At the Stillinger-Weber (force field) level, ordered Cd0.125Hg0.125Zn0.75Te0.125Se0.875 [Cm] shows a shear modulus (Hill average) of 29.67 GPa, a Young's modulus (Hill average) of 77.48 GPa, a highest zone-centre vibration of the computed cell of 323.0 cm⁻¹, an energy of mixing from CdHgZn6Te8 and CdHgZn6Se8 in the Cm structure of 7.428 meV/atom, a Poisson's ratio (Hill average) of 0.306 and a longitudinal speed of sound in a polycrystal of 4.270 km/s.